Calculated properties

When Na2MgGeS4 (space group I-42m) is calculated with LDA, the hole mass (harmonic mean over directions) is 0.916 m_e. When Mg2SeS (space group P-4m2) is calculated with PBEsol+D3(BJ) (remark: doubtful), the hole mass (harmonic mean over directions) is 0.601 m_e. We ran PBEsol on Au1 O2 Sb1 (space group C2/m) (remark: doubtful) and found that its hole mass (harmonic mean over directions) is 1.740 m_e. We ran rev-vdW-DF2 on Pt1 S8 Sn2 Zr1 (space group P3m1) (+2% uniaxial strain along [1-100]) and found that its hole mass (harmonic mean over directions) is 1.623 m_e, its energy relative to the unstrained cell is 3.270 meV/atom and its uniaxial stress, positive in tension is 2.472 GPa. When Lu3 Nb1 O7 (space group Pnma) is calculated with r2SCAN+D3(BJ)-ATM, the hole mass (harmonic mean over directions) is 1.873 m_e. When sulphur (S) (space group P21/c) (at 8 GPa) is calculated with rev-vdW-DF2 (remark: doubtful), the hole mass (harmonic mean over directions) is 1.135 m_e. When α-trizinc diphosphide is calculated with r2SCAN, the hole mass (harmonic mean over directions) is 0.238 m_e. We ran revTPSS on Ga1 Hg2 Na1 S4 (space group I-42m) and found that its hole mass (harmonic mean over directions) is 0.364 m_e. We ran r2SCAN+D3(BJ) on CH3N3O2S (space group P-1) (remark: doubtful) and found that its hole mass (harmonic mean over directions) is 4.455 m_e. When O8 P2 Zn3 (space group P-1) (-0.75% uniaxial strain along [010]) is calculated with r2SCAN+D4, the hole mass (harmonic mean over directions) is 1.688 m_e, the energy relative to the unstrained cell is 0.147 meV/atom and the uniaxial stress, positive in tension is -0.589 GPa. We ran LAK on Mg1 Na1 Sb1 (space group P4/nmm) (+2% uniaxial strain along [110]) and found that its hole mass (harmonic mean over directions) is 0.331 m_e and its uniaxial stress, positive in tension is 0.424 GPa. When Al4 As3 In2 P3 (space group P3m1) (+1.5% biaxial strain in the (0001) plane) is calculated with r2SCAN, the hole mass (harmonic mean over directions) is 0.292 m_e, the energy relative to the unstrained cell is 5.246 meV/atom and the mean in-plane stress, positive in tension is 2.363 GPa.